Computed values

Formula & System & Method & Nearest-neighbour distance from the molecule's O to surface Ru [Å] & Precursor Ru height above the top non-hydrogen atom of the undisturbed layer [Å] & sum of the Bader net atomic charges over the adsorbed molecule [e] \\
\hline
bare Ru(0001) & RuO4 adsorbed on a full inhibitor layer of isopropanol (bound by iPrOH → C3H7O* + ½ H2; 3.8 per nm²), less one molecule per cell,, 1.57 nm² cell & r2SCAN+rVV10 & 1.94 & -0.9 & -1.51 \\